Computed values

Task: estimate the r2SCAN result for Ti2ZnAl3 (Cmmm).
Answer: ΔH$_f$ -0.44 eV atom⁻¹

Task: estimate the HSE06+D3(BJ) result for a 2D sheet of Nb$_3$Se$_2$ (No. 139) (1-layer-thick film) (remark: doubtful: it includes the strain energy of another functional's geometry).
Answer: ΔH$_f$ -0.56 eV atom⁻¹

Task: estimate the r2SCAN result for BaAg$_3$In$_4$ (No. 123).
Answer: ΔH$_f$ -0.26 eV atom⁻¹

Q: What does HSE06 give for Mn$_2$CoZn (No. 99) (remark: doubtful: it includes the strain energy of another functional's geometry)?
A: The ΔH$_f$ is 0.46 eV atom⁻¹.

Q: What does AM05 give for RbNaLiAsCl$_6$ (No. 146) (remark: doubtful: it includes the strain energy of another functional's geometry)?
A: The ΔH$_f$ is -1.36 eV atom⁻¹.

Task: estimate the SevenNet-0 (machine-learned potential) result for Sr$_2$CaLaNi$_8$ (No. 160).
Answer: ΔH$_f$ -0.13 eV atom⁻¹

Task: estimate the PBEsol result for Mo$_4$W$_2$Si$_3$ (No. 5).
Answer: ΔH$_f$ 0.37 eV atom⁻¹

Task: estimate the PBEsol result for In$_3$Ga$_5$Al$_2$P$_6$As$_4$ (No. 5) (remark: doubtful: it relaxed to a cell whose proportions differ from the given one's by over 8%).
Answer: ΔH$_f$ -0.32 eV atom⁻¹

Q: What does LDA give for Y3Rh2NiIn3 (P-62m) (remark: doubtful: it includes the strain energy of another functional's geometry)?
A: The ΔH$_f$ is -0.72 eV atom⁻¹.

Q: What does PBEsol give for YScRhPt (No. 99)?
A: The ΔH$_f$ is -1.03 eV atom⁻¹.

Q: What does r2SCAN give for Hf$_4$ZrCu (No. 123)?
A: The ΔH$_f$ is -0.04 eV atom⁻¹.

Q: What does SevenNet-l3i5 (machine-learned potential) give for GaAl7Sb7As (Pmm2)?
A: The ΔH$_f$ is -0.20 eV atom⁻¹.

Q: What does rMS-RPBEl give for Al$_2$CS (No. 122) (remark: doubtful: it includes the strain energy of another functional's geometry)?
A: The ΔH$_f$ is -0.58 eV atom⁻¹.

Task: estimate the MACE-MPA-0 (machine-learned potential) result for Ca$_2$Cu$_2$AsSb (No. 187).
Answer: ΔH$_f$ -0.72 eV atom⁻¹

Q: What does HSE06 give for PdAgS$_4$ (No. 13) (remark: doubtful: it includes the strain energy of another functional's geometry)?
A: The ΔH$_f$ is -0.09 eV atom⁻¹.

Q: What does BEEF-vdW give for Sn$_2$PtS$_3$Se$_3$ (No. 156)?
A: The ΔH$_f$ is -0.36 eV atom⁻¹.

Task: estimate the MACE-MPA-0 (machine-learned potential) result for Ba$_2$SrReO$_6$ (No. 87).
Answer: ΔH$_f$ -2.59 eV atom⁻¹

Task: estimate the PBEsol result for Ir$_{12}$Sn$_3$Ge (No. 111).
Answer: ΔH$_f$ 0.05 eV atom⁻¹

Q: What does MACE-MPA-0 (machine-learned potential) give for VMoRu (P4/nmm)?
A: The ΔH$_f$ is -0.14 eV atom⁻¹.

Q: What does r2SCAN+D3(BJ) give for Ti$_4$Ir$_4$Si$_3$Ge (No. 6) (remark: doubtful: it includes the strain energy of another functional's geometry)?
A: The ΔH$_f$ is -1.03 eV atom⁻¹.

Q: What does SevenNet-0 (machine-learned potential) give for BaCa$_3$Au$_2$O$_4$Cl$_2$ (No. 6)?
A: The ΔH$_f$ is -2.13 eV atom⁻¹.

Q: What does r2SCAN give for Na$_3$Li$_3$ZnNi$_2$O$_6$ (No. 157)?
A: The ΔH$_f$ is -1.53 eV atom⁻¹.

Q: What does SOGGA11 give for In$_4$Sn$_4$Bi$_3$Sb (No. 156) (remark: doubtful: it includes the strain energy of another functional's geometry)?
A: The ΔH$_f$ is -0.07 eV atom⁻¹.

Task: estimate the SCAN result for Y$_3$ZnAg$_2$ (No. 164) (remark: doubtful: it includes the strain energy of another functional's geometry).
Answer: ΔH$_f$ -0.44 eV atom⁻¹

Q: What does PET-MAD-S 1.6+D3(BJ) (machine-learned potential) give for La$_5$Y$_3$S$_8$ (No. 166)?
A: The ΔH$_f$ is -2.48 eV atom⁻¹.

Q: What does SevenNet-0 (machine-learned potential) give for ZrNi$_6$Pt$_2$ (No. 71)?
A: The ΔH$_f$ is -0.29 eV atom⁻¹.

Q: What does r2SCAN give for InGaP$_2$ (No. 65)?
A: The ΔH$_f$ is -0.35 eV atom⁻¹.

Q: What does OFR2 give for TaAu$_5$ (No. 123) (remark: doubtful: it includes the strain energy of another functional's geometry)?
A: The ΔH$_f$ is -0.05 eV atom⁻¹.

Task: estimate the rVV10 result for a 2D sheet of ilmenite SnTiO$_3$ (1-layer-thick film).
Answer: ΔH$_f$ -2.47 eV atom⁻¹

Task: estimate the PBEsol result for Zr5ScFe4Cu2 (I4/mmm).
Answer: ΔH$_f$ -0.20 eV atom⁻¹

Q: What does SOGGA give for Sb$_3$As$_5$Se$_{12}$ (No. 6) (remark: doubtful: it includes the strain energy of another functional's geometry)?
A: The ΔH$_f$ is -0.13 eV atom⁻¹.

Q: What does PET-OMAD-S (machine-learned potential) give for In$_2$Ga$_6$As$_2$Bi$_3$Sb$_3$ (No. 5)?
A: The ΔH$_f$ is -0.05 eV atom⁻¹.